First-principles data

Compound & System & Theory & Remark & Result \\
\hline
In interstitial near the amorphous Al$_{2}$O$_{3}$/amorphous InGa$_{3}$Zn$_{2}$O$_{8}$ interface & located 1.7 Å inside the amorphous InGa$_{3}$Zn$_{2}$O$_{8}$ layer from interface 1, coordinated by 5 O at charge +3 and by 3 O + 1 Zn at charge +1 & TASK & one site in one model; a metastable level in HSE06; includes a wider rearrangement of the stack; not converged with the cell's size; the same calculation in HSE06 missed its lab check & transition level above valence band of amorphous InGa3Zn2O8 (+2/+1) 1.48 eV \\
C_O + H near the interface of amorphous HfO$_{2}$ on amorphous InGa$_{3}$Zn$_{2}$O$_{8}$ & distance from interface 1 into the amorphous HfO$_{2}$: 0.1 Å & HISS & one site in one model; the glass itself may hold the carrier; the passivant doesn't stay bonded at the defect; includes a wider rearrangement of the stack; its depth differs with its charge; the same calculation in HSE06 missed its lab check & transition level above valence band of amorphous InGa3Zn2O8 (+7/+5) 3.52 eV \\